Calculated properties

| Compound | Symmetry | Functional | Result |
|---|---|---|---|
| LaMg7Al5 | Imm2 | DFT (r2SCAN) | Drude plasma frequency 4.72 eV; RMS Fermi velocity 6.95 ×10⁵ m/s; bulk resistivity × electron mean free path 16.3 ×10⁻¹⁶ Ω m²; minimum unscreened plasma frequency 3.95 eV; maximum plasma frequency 5.59 eV; ρλ product along the best axis 12.5 ×10⁻¹⁶ Ω m² |
| Ba2Au12Al7 | P-6 | DFT (r2SCAN) | Drude plasma frequency 3.69 eV; RMS Fermi velocity 5.91 ×10⁵ m/s; bulk resistivity × electron mean free path 22.4 ×10⁻¹⁶ Ω m²; minimum unscreened plasma frequency 2.93 eV; maximum plasma frequency 4.87 eV; ρλ product along the best axis 13.7 ×10⁻¹⁶ Ω m² |
| Hg2USe2 | C2/m | r2SCAN+rVV10 | Drude plasma frequency 2.34 eV; RMS Fermi velocity 3.81 ×10⁵ m/s; bulk resistivity × electron mean free path 36.3 ×10⁻¹⁶ Ω m²; minimum unscreened plasma frequency 1.50 eV; maximum plasma frequency 2.92 eV; ρλ product along the best axis 22.8 ×10⁻¹⁶ Ω m² |
| BaCaMgAl | F-43m, no. 216 | DFT (r2SCAN) | Drude plasma frequency 3.80 eV; RMS Fermi velocity 4.79 ×10⁵ m/s; bulk resistivity × electron mean free path 17.5 ×10⁻¹⁶ Ω m² |
| La4RuPt2 | Pbam, no. 55 | DFT (r2SCAN) | Drude plasma frequency 2.39 eV; RMS Fermi velocity 3.25 ×10⁵ m/s; bulk resistivity × electron mean free path 30.7 ×10⁻¹⁶ Ω m²; minimum unscreened plasma frequency 2.32 eV; maximum plasma frequency 2.42 eV; ρλ product along the best axis 29.5 ×10⁻¹⁶ Ω m² |
| FeIr2 | Cm, no. 8 | DFT (r2SCAN) | Drude plasma frequency 4.22 eV; RMS Fermi velocity 3.55 ×10⁵ m/s; bulk resistivity × electron mean free path 11.5 ×10⁻¹⁶ Ω m²; minimum unscreened plasma frequency 2.47 eV; maximum plasma frequency 5.82 eV; ρλ product along the best axis 6.76 ×10⁻¹⁶ Ω m² |
| Np2N3 | Ia-3, no. 206 | DFT (r2SCAN) | Drude plasma frequency 0.57 eV; RMS Fermi velocity 0.85 ×10⁵ m/s; bulk resistivity × electron mean free path 140 ×10⁻¹⁶ Ω m²; spin polarisation of the current 100 % |
| Li4NiCuGa2 | P-4m2 | DFT (r2SCAN) | Drude plasma frequency 6.46 eV; RMS Fermi velocity 7.47 ×10⁵ m/s; bulk resistivity × electron mean free path 9.12 ×10⁻¹⁶ Ω m²; minimum unscreened plasma frequency 6.06 eV; maximum plasma frequency 6.65 eV; ρλ product along the best axis 8.63 ×10⁻¹⁶ Ω m² |
| Zr4InC3 | P63/mmc | DFT (r2SCAN) | Drude plasma frequency 3.06 eV; RMS Fermi velocity 5.18 ×10⁵ m/s; bulk resistivity × electron mean free path 27.8 ×10⁻¹⁶ Ω m²; minimum unscreened plasma frequency 1.51 eV; maximum plasma frequency 3.59 eV; ρλ product along the best axis 20.6 ×10⁻¹⁶ Ω m² |
| SnBiAsS | Pmm2 | r2SCAN+rVV10 | Drude plasma frequency 1.93 eV; RMS Fermi velocity 7.85 ×10⁵ m/s; bulk resistivity × electron mean free path 112 ×10⁻¹⁶ Ω m²; minimum unscreened plasma frequency 0.95 eV; maximum plasma frequency 3.03 eV; ρλ product along the best axis 51.5 ×10⁻¹⁶ Ω m² |
| Cu2ZnSi | R3m, no. 160 | DFT (r2SCAN) | Drude plasma frequency 6.64 eV; RMS Fermi velocity 9.60 ×10⁵ m/s; bulk resistivity × electron mean free path 11.2 ×10⁻¹⁶ Ω m²; minimum unscreened plasma frequency 5.88 eV; maximum plasma frequency 6.99 eV; ρλ product along the best axis 10.2 ×10⁻¹⁶ Ω m² |
| Ba2La3Si7 | P-62m, no. 189 | DFT (r2SCAN) | Drude plasma frequency 2.01 eV; RMS Fermi velocity 2.64 ×10⁵ m/s; bulk resistivity × electron mean free path 40.7 ×10⁻¹⁶ Ω m²; minimum unscreened plasma frequency 0.97 eV; maximum plasma frequency 3.20 eV; ρλ product along the best axis 17.6 ×10⁻¹⁶ Ω m² |